With optB86b-vdW on r2SCAN geometries, we obtain for vacancy-assisted Ir migration in cubic OsAl in Pm-3m, cubic (substitutional on the Al site, paired with V_Al) (remark: not checked against measurements; an upper bound; activation energies built on it missed their lab check) a barrier to long-range 3D migration of 4.43 eV and a peak energy of the highest impurity–vacancy exchange step, measured from the most strongly bound impurity–vacancy pair of 2.39 eV.
Calculations on Be diffusing interstitially in tetragonal Ta in P4_2/mnm, tetragonal with PBEsol on r2SCAN geometries (remark: not checked against measurements; activation energies built on it missed their lab check) yield a barrier to long-range 3D migration of 0.89 eV.